Relaxed structures from a DFT study of a free-standing 3.09 nm thick (100) film of OsSi (Pm-3m); 21 atomic layers, both faces Si-terminated

They can include metastable forms, forms that only their symmetry keeps from distorting, and reference structures, such as a clean host or a free molecule. Many lattices were held, and may come from another functional.

A film (10 Os and 11 Si atoms), relaxed in PBEsol:
21
Lattice="2.9396 0 0 0 2.9396 0 0 0 44.4" pbc="T T F"
Si 1.47 1.47 7.495
Os 0 0 8.994
Si 1.47 1.47 10.418
Os 0 0 11.923
Si 1.47 1.47 13.376
Os 0 0 14.857
Si 1.47 1.47 16.317
Os 0 0 17.794
Si 1.47 1.47 19.26
Os 0 0 20.731
Si 1.47 1.47 22.2
Os 0 0 23.669
Si 1.47 1.47 25.14
Os 0 0 26.606
Si 1.47 1.47 28.083
Os 0 0 29.543
Si 1.47 1.47 31.024
Os 0 0 32.477
Si 1.47 1.47 33.982
Os 0 0 35.406
Si 1.47 1.47 36.905

A film (10 Os and 11 Si atoms), relaxed in r2SCAN:
21
Lattice="2.9396 0 0 0 2.9396 0 0 0 44.4" pbc="T T F"
Si 1.47 1.47 7.498
Os 0 0 8.982
Si 1.47 1.47 10.42
Os 0 0 11.922
Si 1.47 1.47 13.376
Os 0 0 14.857
Si 1.47 1.47 16.319
Os 0 0 17.793
Si 1.47 1.47 19.259
Os 0 0 20.731
Si 1.47 1.47 22.2
Os 0 0 23.669
Si 1.47 1.47 25.141
Os 0 0 26.607
Si 1.47 1.47 28.081
Os 0 0 29.543
Si 1.47 1.47 31.024
Os 0 0 32.478
Si 1.47 1.47 33.98
Os 0 0 35.418
Si 1.47 1.47 36.902
